Calculated properties

- amorphous InGaZnO4 of low density (5.53 g/cm³), O atom (bonded to 2 In, 1 Ga and 1 Zn at 2.03 to 2.18 Å), defect-free, quenched sample 1: LAK on r²SCAN geometries (remark: such values missed their lab check; a learned potential made the glass) oxygen-17 quadrupolar coupling C_Q -2.22 MHz